Computed values

Compound; Symmetry; System; Functional; Remark; Result
Ru; P63/mmc; Te on Ru's site at the top of the slip by 1/3[-12-10] on (10-10); RPBE on r2SCAN geometries; not checked against measurements; segregation energy (on the site nearest the fault plane, negative if bound) -0.892 eV
SiC; P63mc; substitutional Hf on the Si site at the (6,2) double Shockley stacking fault on the (0001) plane, 4H polytype, Zhdanov notation read towards the Si face, charge state 0; PBEsol on rescaled r2SCAN geometries (VASP); not checked against measurements; "segregation energy (on the site nearest the fault plane, negative if bound, from the bulk's cubic site) 0.156 eV; segregation energy (on the lowest site near the fault, negative if bound, from the bulk's cubic site) 0.152 eV"
Cu; Fm-3m; Mg substituting for Cu at an intrinsic stacking fault (ISF) on (111); PBEsol on r2SCAN geometries; not checked against measurements; segregation energy (on the site nearest the fault plane, negative if bound) -0.045 eV
Al3Sc; Pm-3m; copper on a scandium site at an antiphase domain boundary lying on (111), displacement vector 1/2[1-10]; r2SCAN (VASP); "not checked against measurements; the reference site may not be converged; a lower structure may be missing"; "segregation energy (on the site nearest the fault plane, negative if bound) -0.705 eV; change in the fault energy per 1% of sites (of the Sc sites, estimated for a dilute random solution) -8.9 mJ/m²"
Au; Fm-3m; Pd substituting for Au at an intrinsic stacking fault (ISF) on (111); r2SCAN (VASP); not checked against measurements; "segregation energy (on the site nearest the fault plane, negative if bound) 0.059 eV; segregation energy (on the lowest site near the fault, negative if bound) 0.005 eV"
AlAs; F-43m; carbon on an arsenic site at an antiphase domain boundary lying on (110), after shear displacement parallel to the boundary plane, starting from the ideal structure, defect charge q = -1; PBEsol on r2SCAN geometries; "not checked against measurements; the reference site may not be converged"; "segregation energy (on the site nearest the fault plane, negative if bound) 0.316 eV; segregation energy (on the lowest site near the fault, negative if bound) -0.136 eV"
Si; Fd-3m; As substituting for Si at an intrinsic stacking fault (ISF) on (111), q = 0, impurity together with the carrier it contributes, as at high dopant concentration; PBEsol on rescaled r2SCAN geometries (VASP); "not checked against measurements; may be wrong, to judge by measurements"; segregation energy (on the site nearest the fault plane, negative if bound) -0.039 eV
GaP; F-43m; Al substituting for Ga at an intrinsic stacking fault (ISF) on (111), q = 0; HSE06 on r2SCAN geometries (VASP); not checked against measurements; segregation energy (on the site nearest the fault plane, negative if bound) -0.008 eV
substitutional As at the Co site 3.0 Å below the Co/Si-terminated CoSi(100) surface; -; -; rev-vdW-DF2; "this method missed its lab check on pure metals; metastable, as a structure with a displaced host atom lies over 1 eV lower"; segregation energy (from the like site 4.3 Å deep, negative if this site is favored) -0.89 eV
Al; Fm-3m; In substituting for Al at an intrinsic stacking fault (ISF) on (111); PBEsol on rescaled r2SCAN geometries (VASP); not checked against measurements; segregation energy (on the site nearest the fault plane, negative if bound) -0.052 eV
Pt; Fm-3m; Si on Pt's site at the intrinsic stacking fault on (111); r²SCAN; "not checked against measurements; a lower structure may be missing; may be too low, as whole planes slid"; segregation energy (on the site nearest the fault plane, negative if bound) -0.826 eV
GaN; P63mc; As_N at the (11-20) prismatic stacking fault, fault vector 1/2[1-101], defect charge q = 0; r²SCAN; not checked against measurements; segregation energy (on the site nearest the fault plane, negative if bound) -0.406 eV
Os; P63/mmc; Ag on Os's site at the I2 stacking fault on (0001); PBEsol on r2SCAN geometries; "not checked against measurements; the reference site may not be converged"; segregation energy (on the site nearest the fault plane, negative if bound) -0.717 eV
Mo; Im-3m; Be on Mo's site at the top of the slip by 1/2[11-1] on (112); RPBE on r2SCAN geometries; not checked against measurements; segregation energy (on the site nearest the fault plane, negative if bound) -0.682 eV
MoSi2; I4/mmm; O substituting for Si at the (110) stacking fault, displacement vector 1/4[1-11]; r²SCAN; "not checked against measurements; the reference site may not be converged; a lower structure may be missing"; segregation energy (on the site nearest the fault plane, negative if bound) -0.619 eV
Si-terminated (021) surface of C49-TiSi2 containing one Al-on-Ti point defect at a depth of 4.2 Å; -; axes a < c < b; RPBE on rescaled rev-vdW-DF2 geometries; "the same calculation in rev-vdW-DF2 missed its lab check on pure metals; the real surface would probably be partly covered by its own adatoms; reference state: metastable, as a structure with a displaced host atom lies lower"; segregation energy (from the like site 4.5 Å deep, negative if this site is favored) 0.05 eV